A neutral Co antisite on the Zr site in Zr₂CoNi₃Si₄ [#115] (40-atom supercell) was studied in GGA-PBEsol, where its density of states within about 0.4 eV of the Fermi level equals 0.524 states/eV per atom, its spin polarisation near the Fermi level equals -2.76 %, its net spin moment of the cell equals 3.28 μB and its largest spin moment on one atom equals 1.339 μB.
Within HSE, ScHfZr2N [P2/m] is found to have a density of states within about 0.4 eV of the Fermi level of 0.697 states/eV per atom.
Within GGA-PBEsol, a Cd substitutional on Al in V₂Ir₃Al [#123] (on 1 of 4 sublattice sites) is found to have a density of states within about 0.4 eV of the Fermi level of 0.822 states/eV per atom.
Within r²SCAN, Au₅SiSb [#123] (remark: doubtful) is found to have a density of states within about 0.4 eV of the Fermi level of 0.271 states/eV per atom.